Computed values

Task: estimate the TASK result for orthorhombic CBrN [Pmmn] (under 1.5 GPa) (remark: doubtful).
Answer: mean electron mass 1.07 electron masses

Task: estimate the rVV10 result for orthorhombic GeSnSSe [Pmm2].
Answer: mean electron mass 0.24 electron masses

Task: estimate the PBEsol result for ScInB2O6 [R-3].
Answer: mean electron mass 0.68 electron masses

Task: estimate the LDA result for triclinic C18H15ClF3NO [P1].
Answer: mean electron mass 1.99 electron masses

Q: What does r2SCAN+D3(BJ) give for trigonal TiAs2O6F2 [P-3m1] (lattice fixed to that of TiP2O6F2) (remark: doubtful)?
A: The mean electron mass is 0.96 electron masses.

Q: What does rVV10 give for monoclinic C2H4N2S2 [P21/c]?
A: The mean electron mass is 1.18 electron masses.

Q: What does r2SCAN+D3(BJ) give for triclinic ZnAs2F12 [P-1] (under 1.5 GPa)?
A: The mean electron mass is 0.74 electron masses.

Task: estimate the EV93 result for Xe [P63/mmc].
Answer: mean electron mass 0.47 electron masses